First-principles data

intermetallic Sr$_{2}$RhAl (R3m, rhombohedral) by r2SCAN+rVV10 → NN Rh–Al separation 2.46 Å, NN Sr–Al separation 3.29 Å, NN Sr–Rh separation 3.29 Å
RbP2IO8 (C2/m) by r²SCAN → Rb 4p PDOS per atom integrated over occupied states 6.0, occupied Rb 4p band centre relative to the VBM -8.22 eV, P 3p PDOS per atom integrated over occupied states 1.1, occupied P 3p band centre relative to the VBM -5.33 eV, I 5p PDOS per atom integrated over occupied states 2.1, occupied I 5p band centre relative to the VBM -7.81 eV